Computed values

- a free-standing (101) film of 8 cation layers cut from polar orthorhombic (Pca21) HfO2, polar axis c, with 3 HCl taken up on each face per 36 Å² cell: r2SCAN+rVV10 (remark: not checked against measurements; it may have no barrier to the lower form; only metastable) mean bond length of OH bound to 2 cations (inside the film) 2.18 Å, mean Bader charge of OH bound to 2 cations (inside the film) -0.73 e